Simulation summary

Task: estimate the r2SCAN ΔSCF on r2SCAN+rVV10 geometries result for a Hf atom (in C6H18HfN3O3; bonded to 3 N and O, and to 2 O of the surface) of the adsorbed product of the step O-Hf(NMe2)3* + O3 → O-Hf(NMe2)2(NMeCH2-OOOH)* (earlier: Hf(NMe2)4 binds at O-H and loses NMe2 as HNMe2) on hydroxylated monoclinic HfO2(-111), with 2.3 terminal OH and 2.3 bridging OH per nm² (coverage 0.76 per nm²) (remark: its lab check passed, but had no case like this; its calibration, in a metal, may not carry over; the product may have lower forms; less sure for a transition metal in a compound).
Answer: Hf 4f7/2 core-level binding energy (CLBE, from the surface's pre-adsorption vacuum level, aligned to one measured peak) 20.61 eV